Computed values

Formula	Symmetry	Method	Absorption of a small sphere in water (400 to 700 nm) [μm²/μm³]	Absorption of a small sphere in water (700 to 1350 nm) [μm²/μm³]
Cu₂Zr₂GeSiAs₂	P-4m2	r2SCAN	12	5.0
PtPd₁₂Sb₃	P4/mmm	r2SCAN	14	3.6
SnInPt₂Ba	P4/nmm	r2SCAN	29	4.3
Al₂GaNi₅	I4/mmm	r2SCAN	25	6.7